Calculated properties

According to DFT (PBE), CuMn3Zn4 (Im-3m) (-1% biaxial strain parallel to (111)) has a volume per atom of 13 Å³ per atom.

At the DFT (r2SCAN) level, GeO8Si2Zr (P3) shows a volume per atom of 19 Å³ per atom.